DFT results

Crystal	System	Method	Remark	Result
cation-codoped polar orthorhombic HfO₂ containing Y (6.25% of cation sites) and Ta (6.25% of cation sites)	(001) layer biaxially strained by -2%, one Hf₂₈Y₂Ta₂O₆₄ quasirandom cell, no configurational averaging	r²SCAN+rVV10	-	ECN(Y) 6.8; average bond length l_av of Y 2.235 Å; ECN(Hf) 6.8; average bond length l_av of Hf 2.116 Å; ECN(Ta) 6.7; average bond length l_av of Ta 2.035 Å
yttrium- and fluorine-doped tetragonal HfO₂ (space group P42/nmc) with Y on 6.25% of the cation sites and F on 3.12% of the anion sites	zero stress, one Hf₃₀Y₂O₆₂F₂ special quasirandom structure (SQS)	r²SCAN+rVV10	the tetragonal cell is distorted, and is tetragonal only on average; the atoms moved further after the cell was relaxed, which leaves some stress	ECN(Y) 7.5; average bond length l_av of Y 2.300 Å; ECN(Hf) 6.6; average bond length l_av of Hf 2.129 Å; ECN(O) 3.3; average bond length l_av of O 2.136 Å
ZrO₂ in the tetragonal P42/nmc structure with Y replacing 6.25% of the cations, charge-balanced by vacancies on 1.56% of the O sites	coherent with the (111) plane of the polar phase at +3% biaxial strain, in its own most stable orientation, one SQS supercell (Zr₃₀Y₂O₆₃)	r²SCAN+rVV10	the tetragonal cell is distorted, and is tetragonal only on average	ECN(Y) 7.4; average bond length l_av of Y 2.330 Å; ECN(Zr) 6.3; average bond length l_av of Zr 2.144 Å; ECN(O) 3.2; average bond length l_av of O 2.153 Å
yttrium–scandium co-doped tetragonal HfO₂ (P42/nmc), on 6.25% and 6.25% of cation sites respectively, with 3.12% of O sites vacant as compensation	zero stress, one Hf₂₈Y₂Sc₂O₆₂ special quasirandom structure (SQS)	r²SCAN+rVV10	the tetragonal cell is distorted, and is tetragonal only on average	ECN(Y) 7.3; average bond length l_av of Y 2.307 Å; ECN(Hf) 6.7; average bond length l_av of Hf 2.133 Å; ECN(Sc) 6.4; average bond length l_av of Sc 2.154 Å
ZrO₂:Y (12.5 cat%) in the monoclinic P21/c phase with compensating V_O on 3.12% of sites	zero stress, one Zr₂₈Y₄O₆₂ special quasirandom structure (SQS)	r²SCAN+rVV10	-	ECN(Y) 6.6; average bond length l_av of Y 2.278 Å; ECN(Zr) 6.5; average bond length l_av of Zr 2.136 Å; ECN(O) 3.4; average bond length l_av of O 2.148 Å
(Y, Ta):ZrO₂, antipolar orthorhombic Pbca, Y/(all cations) = 6.25%, Ta/(all cations) = 6.25%	coherent with the (001) plane of the polar phase at -2% biaxial strain, in its own most stable orientation, one SQS supercell (Zr₂₈Y₂Ta₂O₆₄)	r²SCAN+rVV10	-	ECN(Y) 6.8; average bond length l_av of Y 2.267 Å; ECN(Zr) 6.8; average bond length l_av of Zr 2.149 Å; ECN(Ta) 6.7; average bond length l_av of Ta 2.053 Å
Hf₀.₅Zr₀.₅O₂ (polar orthorhombic Pca2₁) doped with Y on 6.25% of the cation sublattice and charge-balanced by vacancies on 1.56% of O sites	(001) layer biaxially strained by +2%, one Hf₁₅Zr₁₅Y₂O₆₃ quasirandom cell, no configurational averaging	r²SCAN+rVV10	-	ECN(Y) 6.3; average bond length l_av of Y 2.275 Å; ECN(Hf) 6.6; average bond length l_av of Hf 2.143 Å; ECN(Zr) 6.5; average bond length l_av of Zr 2.152 Å
monoclinic (P21/c) ZrO2 with Y on 12.5% of the cation sites and compensating vacancies on 3.12% of the O sites, with the dopants filling adjacent cation planes in turn, normal to the polar phase's a axis	variable-cell relaxation to zero stress, Zr₂₈Y₄O₆₂ supercell	r²SCAN+rVV10	-	ECN(Y) 6.3; average bond length l_av of Y 2.255 Å; ECN(Zr) 6.5; average bond length l_av of Zr 2.137 Å; ECN(O) 3.4; average bond length l_av of O 2.148 Å
polar orthorhombic (Pca21) ZrO2 with Y on 3.12% of the cation sites and Ta on 3.12% of the cation sites	stress-free, one quasi-random Zr30YTaO64 cell	r²SCAN+rVV10	-	ECN(Y) 6.8; average bond length l_av of Y 2.262 Å; ECN(Zr) 6.7; average bond length l_av of Zr 2.146 Å; ECN(Ta) 6.5; average bond length l_av of Ta 2.045 Å
Y-doped m-HfO₂ (P21/c, 6.25% cation substitution, charge-compensating vacancies at 1.56% of O sites, dopants sequentially filling neighboring cation planes normal to the polar-phase b axis)	variable-cell relaxation to zero stress, Hf₃₀Y₂O₆₃ supercell	r²SCAN+rVV10	-	ECN(Y) 6.4; average bond length l_av of Y 2.240 Å; ECN(Hf) 6.6; average bond length l_av of Hf 2.124 Å; ECN(O) 3.4; average bond length l_av of O 2.130 Å
monoclinic (P21/c) ZrO₂ with Y on 12.5% of cation sites and F on 6.25% of anion sites	zero stress, one Zr₂₈Y₄O₆₀F₄ special quasirandom structure (SQS)	r²SCAN+rVV10	-	ECN(Y) 6.8; average bond length l_av of Y 2.255 Å; ECN(Zr) 6.7; average bond length l_av of Zr 2.143 Å; ECN(O) 3.4; average bond length l_av of O 2.151 Å
Hf₀.₅Zr₀.₅O₂ in the tetragonal P42/nmc structure with Y replacing 12.5% of the cations, charge-balanced by vacancies on 3.12% of the O sites	zero stress, one Hf₁₄Zr₁₄Y₄O₆₂ special quasirandom structure (SQS)	r²SCAN+rVV10	-	ECN(Y) 7.8; average bond length l_av of Y 2.323 Å; ECN(Hf) 6.6; average bond length l_av of Hf 2.134 Å; ECN(Zr) 6.9; average bond length l_av of Zr 2.161 Å
yttrium and cerium co-doped monoclinic ZrO₂ (P21/c) on 6.25% and 3.12% of cation sites respectively, with 1.56% of O sites vacant for charge compensation	zero stress, one Zr₂₉Y₂CeO₆₃ special quasirandom structure (SQS)	r²SCAN+rVV10	-	ECN(Y) 6.7; average bond length l_av of Y 2.268 Å; ECN(Zr) 6.6; average bond length l_av of Zr 2.141 Å; ECN(Ce) 5.9; average bond length l_av of Ce 2.245 Å
tetragonal (P42/nmc) Hf0.5Zr0.5O2 with Y on 12.5% of the cation sites and Ta on 12.5% of the cation sites	stress-free, one quasi-random Hf12Zr12Y4Ta4O64 cell	r²SCAN+rVV10	-	ECN(Y) 7.7; average bond length l_av of Y 2.312 Å; ECN(Hf) 6.8; average bond length l_av of Hf 2.147 Å; ECN(Zr) 6.6; average bond length l_av of Zr 2.149 Å
tetragonal (P42/nmc) Hf0.5Zr0.5O2 with Y on 6.25% of the cation sites, Sc on 6.25% of the cation sites and compensating vacancies on 3.12% of the O sites	stress-free, one quasi-random Hf14Zr14Y2Sc2O62 cell	r²SCAN+rVV10	the tetragonal cell is distorted, and is tetragonal only on average	ECN(Y) 7.8; average bond length l_av of Y 2.314 Å; ECN(Hf) 6.7; average bond length l_av of Hf 2.135 Å; ECN(Zr) 6.8; average bond length l_av of Zr 2.161 Å
antipolar orthorhombic HfO₂ (Pbca) with 12.5 cat.% Y, 6.25 cat.% Ce and charge-compensating oxygen vacancies (3.12% of O sites)	zero stress, one Hf₂₆Y₄Ce₂O₆₂ special quasirandom structure (SQS)	r²SCAN+rVV10	-	ECN(Y) 6.8; average bond length l_av of Y 2.291 Å; ECN(Hf) 6.6; average bond length l_av of Hf 2.131 Å; ECN(Ce) 7.5; average bond length l_av of Ce 2.315 Å
rutile TiO₂ with 1 Ti replaced by Y and 1 O by F in a supercell of 16 formula units	lowest-energy configuration in the search, zero-stress geometry, symmetry Cm	r²SCAN+rVV10	not checked against measurements; the rutile cell can't hold a distortion that may lower it	effective co-ordination number of yttrium 5.9; largest yttrium shift from the ideal position 0.26 Å; largest oxygen shift from the ideal position 0.34 Å; largest fluorine shift from the ideal position 0.12 Å
rutile TiO₂ supercell (8 formula units) containing 1 oxygen vacancy and 2 Y substituting for Ti	most stable configuration found, (110)-oriented film, 0% in-plane biaxial strain, Imm2 symmetry	r²SCAN+rVV10	not checked against measurements; for one orientation of the dopants	effective co-ordination number of yttrium 5.9; largest yttrium shift from the ideal position 0.16 Å; largest oxygen shift from the ideal position 0.26 Å
yttrium and niobium co-doped tetragonal-phase Hf₀.₅Zr₀.₅O₂ (P42/nmc), at 12.5% and 12.5% of cation sites, respectively	zero stress, one Hf₁₂Zr₁₂Y₄Nb₄O₆₄ special quasirandom structure (SQS)	r²SCAN+rVV10	-	ECN(Y) 7.8; average bond length l_av of Y 2.312 Å; ECN(Hf) 6.8; average bond length l_av of Hf 2.145 Å; ECN(Zr) 6.7; average bond length l_av of Zr 2.151 Å
non-polar orthorhombic (Pbcn) HfO2 with Y on 6.25% of the cation sites, compensating vacancies on 1.56% of the O sites and uncompensated vacancies on 1.56% of the O sites	zero stress, one Hf₃₀Y₂O₆₂ special quasirandom structure (SQS)	r²SCAN+rVV10	an electronic state is unsure	ECN(Y) 5.4; average bond length l_av of Y 2.232 Å; ECN(Hf) 5.7; average bond length l_av of Hf 2.076 Å; ECN(O) 2.9; average bond length l_av of O 2.082 Å
rutile TiO2 with 2 Y for Ti and 1 O vacancy in 8 formula units	lowest arrangement found, (101) film clamped to the lattice of MoO2, space group P1	r²SCAN+rVV10	not checked against measurements	effective co-ordination number of yttrium 5.9; largest yttrium shift from the ideal position 0.17 Å; largest oxygen shift from the ideal position 0.29 Å
cation-codoped polar orthorhombic HfO₂ containing Y (12.5% of cation sites) and Nb (12.5% of cation sites)	zero stress, one Hf₂₄Y₄Nb₄O₆₄ special quasirandom structure (SQS)	r²SCAN+rVV10	-	ECN(Y) 6.7; average bond length l_av of Y 2.254 Å; ECN(Hf) 6.7; average bond length l_av of Hf 2.132 Å; ECN(Nb) 6.3; average bond length l_av of Nb 2.037 Å
yttrium and niobium co-doped tetragonal-phase ZrO₂ (P42/nmc), at 12.5% and 12.5% of cation sites, respectively	zero stress, one Zr₂₄Y₄Nb₄O₆₄ special quasirandom structure (SQS)	r²SCAN+rVV10	-	ECN(Y) 7.8; average bond length l_av of Y 2.313 Å; ECN(Zr) 6.7; average bond length l_av of Zr 2.156 Å; ECN(Nb) 4.3; average bond length l_av of Nb 1.914 Å